| crystal | symmetry | case | functional | remark | result |
|---|---|---|---|---|---|
| aluminum antimonide AlSb | F-43m, No. 216 | knocked-on aluminum atom, 9.95 eV transferred to an atom coordinated to 4 Sb, single event, 144 atoms per cell, 0 K, initial momentum along [-1 1 0.2], 43° off the direction to a bonded atom, Al lying 4.3 Å downrange at a lateral offset of 0.6 Å | PBEsol on r2SCAN geometries | not checked against measurements | energy stored in the relaxed damage 3.81 eV |
| BN | - | knocked-on boron atom, h-BN structure, bonded to 3 N, 192-atom cell, 0 K, r2SCAN+rVV10 lattice parameters, PKA direction [-1 0.31 0.69 0.57] in four-index notation, 47° off-bond, 0.8 Å impact parameter on the N atom 4.0 Å ahead, individual trajectory, recoil energy 42.8 eV | r²SCAN | not checked against measurements; run without spin, though a magnetic state lies lower | energy stored in the relaxed damage 18.34 eV |
| SiGe | F-43m, No. 216 | knocked-on silicon atom, struck atom bonded to 4 Ge, 29.7 eV transferred, single event, 144 atoms per cell, 0 K, initial momentum along [-1 0.15 0.55], 46° off the direction to a bonded atom, Ge lying 4.5 Å downrange at a lateral offset of 1.1 Å | PBEsol on r2SCAN geometries | not checked against measurements | energy stored in the relaxed damage 2.48 eV |
| Sb2Te3 | - | recoiling Te atom, tetradymite structure, bonded to 3 Sb, 140-atom cell at 0 K, at r2SCAN+rVV10's lattice, kicked along [0.93 -1 0.07 -0.01], 36° from pointing at a bonded neighbour, on a line that passes 1.8 Å from the Sb atom 2.4 Å ahead, one trajectory after a recoil of 8.29 eV | HSE06 on r2SCAN geometries | not checked against measurements | energy stored in the relaxed damage 3.00 eV |
| molybdenum sulfide MoS2 | - | knocked-on molybdenum atom, 2H polytype, 6-fold S-coordinated, 150-atom supercell at 0 K, r2SCAN+rVV10 lattice constants, recoil along [-1 0.5 0.5 0.29], 24° from the nearest bond direction, impact parameter 1.0 Å to the S atom 2.2 Å ahead, single trajectory at a 20.6 eV recoil | HSE06 on r2SCAN geometries | not checked against measurements; run without spin, though a magnetic state lies lower | energy stored in the relaxed damage 9.38 eV |
| tungsten selenide WSe2 | - | knocked-on tungsten atom, 2H, struck atom bonded to 6 Se, 150-atom supercell, T = 0 K, r2SCAN+rVV10 lattice, kick direction near 3° off [-1010], 38° from pointing at a bonded neighbour, straight-line path 1.6 Å from the W atom 2.9 Å in front, one run after a 42.8 eV kick | HSE06 on r2SCAN geometries | not checked against measurements | energy stored in the relaxed damage 9.88 eV |
| gallium phosphide GaP | F-43m, No. 216 | knocked-on gallium atom, PKA bonded to 4 P, 144-atom supercell, T = 0 K, recoil about 3° off [111] and 3° from the direction to a bonded neighbor, impact parameter 0.1 Å with the P atom 2.4 Å ahead | r2SCAN molecular dynamics | not checked against measurements | energy stored in the relaxed damage (after a recoil of 14.3 eV) 7.16 eV |
| indium phosphide InP | F-43m, No. 216 | knocked-on phosphorus atom, PKA bonded to 4 In, 144-atom supercell, T = 0 K, recoil about 3° off [-1-1-1] and 3° from the direction to a bonded neighbor, impact parameter 0.1 Å with the In atom 2.5 Å ahead, single trajectory at a PKA energy of 17.2 eV | PBEsol on r2SCAN geometries | not checked against measurements | energy stored in the relaxed damage 4.84 eV |